4H-silicon carbide, Mg interstitial (Mg_i), 4H host, 1×10²⁰ defects per cm³ in charge state +2, scattering by free electrons and holes omitted by HSE06 (partly with r2SCAN force constants) + T-matrix and Boltzmann transport (remark: the same calculation in r2SCAN missed its lab check on dopants that give free carriers; the defect's scattering is probably a little low; from a small supercell, whose images affect the defect strongly) → mean phonon-defect scattering rate (2 THz) 0.11 ns⁻¹, mean phonon-defect scattering rate (3 THz) 0.58 ns⁻¹, mean phonon-defect scattering rate (4 THz) 2.0 ns⁻¹, mean phonon-defect scattering rate (6 THz) 13 ns⁻¹, mean phonon-defect scattering rate (8 THz) 110 ns⁻¹, mean phonon-defect scattering rate (12 THz) 160 ns⁻¹